Relaxed structures from a DFT study of Te on P's site next to a vacancy of Ga in GaP (F-43m)

They can include metastable forms, forms that only their symmetry keeps from distorting, and reference structures, such as a clean host or a free molecule. Many lattices were held, and may come from another functional. Learned potentials proposed many of the starting structures, and made any amorphous part.

A supercell with the defect (107 Ga, 107 P and 1 Te atoms, charge -1, net moment 1 μB), relaxed in HSE06:
215
Lattice="0 0 16.3558 0 16.3559 0 -16.3559 0 0" pbc="T T T"
Ga -13.624 2.723 0.013
Ga -8.186 2.72 0.004
Ga -2.72 2.733 0.004
Ga -16.35 5.456 0.001
Ga -10.903 5.451 0
Ga -5.452 5.453 -0.001
Ga -16.264 10.943 0.042
Ga -8.187 13.626 0
Ga -10.931 16.335 0.021
Ga -5.457 16.353 0.003
Ga -13.693 13.546 0.083
P -1.342 9.544 1.336
P -4.115 12.25 1.349
P -14.966 1.361 1.389
P -9.551 1.357 1.363
P -4.106 1.383 1.357
P -12.262 4.092 1.367
P -6.823 4.094 1.36
P -1.359 4.093 1.365
P -14.99 6.821 1.361
P -9.543 6.814 1.362
P -4.086 6.817 1.358
P -12.265 9.541 1.364
P -6.826 9.533 1.362
P -9.549 12.268 1.363
P -12.3 14.981 1.374
P -6.821 14.993 1.363
P -15.119 12.345 1.485
Te -1.184 14.765 1.591
Ga -13.671 10.96 2.649
Ga -8.187 0 2.73
Ga -10.915 2.715 2.734
Ga -5.463 2.74 2.729
Ga -0.003 2.719 2.727
Ga -13.632 5.455 2.726
Ga -8.182 5.456 2.725
Ga -2.725 5.456 2.726
Ga -16.353 8.192 2.726
Ga -10.908 8.184 2.719
Ga -5.448 8.181 2.72
Ga -8.186 10.907 2.722
Ga -2.704 10.905 2.686
Ga -10.929 13.628 2.728
Ga -5.454 13.633 2.723
Ga -2.783 0.079 2.79
Ga -13.693 16.271 2.808
P -15.118 14.872 4.015
P -12.279 1.351 4.085
P -6.822 1.368 4.09
P -1.347 1.375 4.125
P -14.99 4.087 4.089
P -9.544 4.09 4.088
P -4.087 4.092 4.091
P -12.265 6.817 4.087
P -6.813 6.82 4.087
P -1.358 6.817 4.086
P -9.547 9.546 4.088
P -14.972 9.55 4.068
P -4.078 9.551 4.078
P -1.399 12.229 4.129
P -12.294 12.272 4.083
P -6.817 12.27 4.085
P -9.549 14.993 4.088
P -4.115 15.006 4.107
Ga -16.35 5.454 5.45
Ga -10.904 5.457 5.45
Ga -13.631 8.189 5.441
Ga -8.179 8.188 5.446
Ga -2.716 8.187 5.445
Ga -16.312 10.914 5.441
Ga -10.924 10.923 5.433
Ga -5.442 10.914 5.441
Ga -8.186 13.634 5.449
Ga -13.67 13.704 5.398
Ga -16.266 16.314 5.414
Ga -10.913 0.004 5.455
Ga -5.471 0.008 5.468
Ga -13.624 2.719 5.454
Ga -8.181 2.732 5.454
Ga -2.716 2.736 5.462
Ga -5.449 5.458 5.45
Ga -2.706 13.669 5.453
P -14.991 1.374 6.823
P -9.54 1.367 6.816
P -4.089 1.369 6.818
P -12.263 4.094 6.814
P -6.812 4.095 6.814
P -1.358 4.1 6.823
P -14.987 6.819 6.811
P -9.537 6.821 6.812
P -4.084 6.824 6.81
P -12.266 9.546 6.81
P -6.808 9.549 6.806
P -1.351 9.551 6.804
P -14.972 12.287 6.807
P -9.546 12.268 6.809
P -4.079 12.277 6.806
P -12.264 14.992 6.815
P -6.826 14.994 6.823
P -1.343 15.019 6.813
Ga -13.623 0.004 8.17
Ga -8.184 0.004 8.183
Ga -2.717 0.002 8.174
Ga -16.348 2.729 8.179
Ga -10.905 2.729 8.178
Ga -5.451 2.73 8.178
Ga -13.628 5.455 8.175
Ga -8.177 5.456 8.175
Ga -2.723 5.46 8.177
Ga -16.35 8.183 8.172
Ga -10.905 8.184 8.171
Ga -5.449 8.184 8.171
Ga -13.63 10.915 8.168
Ga -8.179 10.91 8.167
Ga -2.715 10.911 8.169
Ga -16.353 13.63 8.165
Ga -10.907 13.637 8.172
Ga -5.449 13.636 8.175
P -12.264 1.365 9.544
P -6.814 1.367 9.542
P -1.36 1.368 9.543
P -14.988 4.093 9.544
P -9.538 4.092 9.54
P -4.087 4.094 9.54
P -12.263 6.817 9.538
P -6.811 6.819 9.537
P -1.358 6.819 9.537
P -14.987 9.545 9.537
P -9.537 9.544 9.535
P -4.084 9.545 9.532
P -12.264 12.269 9.539
P -6.814 12.268 9.535
P -1.358 12.27 9.539
P -14.99 14.994 9.535
P -9.543 14.993 9.542
P -4.087 14.998 9.539
Ga -16.35 -0.001 10.9
Ga -10.903 0 10.905
Ga -5.452 0.001 10.903
Ga -13.628 2.725 10.906
Ga -8.179 2.727 10.905
Ga -2.723 2.728 10.902
Ga -16.351 5.454 10.901
Ga -10.904 5.453 10.903
Ga -5.451 5.454 10.902
Ga -13.627 8.18 10.901
Ga -8.177 8.18 10.899
Ga -2.723 8.178 10.896
Ga -16.35 10.906 10.902
Ga -10.903 10.905 10.899
Ga -5.449 10.906 10.897
Ga -13.631 13.629 10.901
Ga -8.182 13.63 10.9
Ga -2.725 13.629 10.9
P -14.989 1.358 12.271
P -9.541 1.363 12.269
P -4.087 1.365 12.267
P -12.264 4.087 12.268
P -6.813 4.09 12.266
P -1.36 4.091 12.265
P -14.989 6.812 12.263
P -9.538 6.815 12.264
P -4.087 6.816 12.262
P -12.263 9.541 12.262
P -6.812 9.541 12.261
P -1.358 9.532 12.256
P -14.99 12.266 12.269
P -9.543 12.268 12.265
P -4.087 12.264 12.264
P -12.261 14.989 12.264
P -6.823 14.995 12.262
P -1.359 14.991 12.262
Ga -16.352 2.727 13.628
Ga -10.907 2.721 13.635
Ga -5.452 2.725 13.631
Ga -13.628 5.449 13.631
Ga -8.179 5.45 13.629
Ga -2.723 5.453 13.628
Ga -16.348 8.177 13.627
Ga -10.904 8.177 13.627
Ga -5.451 8.177 13.626
Ga -13.624 10.901 13.636
Ga -8.181 10.902 13.623
Ga -2.716 10.894 13.619
Ga -10.914 13.622 13.641
Ga -5.463 13.627 13.616
Ga -0.003 13.629 13.636
Ga -13.625 16.342 13.633
Ga -8.186 16.352 13.635
Ga -2.72 16.352 13.623
P -12.268 1.358 14.998
P -6.817 1.362 14.994
P -1.364 1.363 14.993
P -14.989 4.085 14.997
P -9.541 4.087 14.992
P -4.087 4.089 14.991
P -12.264 6.811 14.991
P -6.814 6.813 14.989
P -1.36 6.814 14.988
P -14.991 9.533 14.982
P -9.54 9.54 14.988
P -4.088 9.538 14.987
P -1.346 12.23 14.981
P -12.279 12.27 15.004
P -6.821 12.266 14.987
P -14.966 14.966 14.994
P -9.551 14.993 14.998
P -4.106 14.998 14.972
Ga -16.28 0.045 16.31
Ga -5.47 10.887 16.347
Ga -2.783 13.566 16.276
Ga -13.623 8.186 16.351
Ga -8.184 8.172 16.352
Ga -2.716 8.182 16.354
Ga -10.912 10.9 16.352
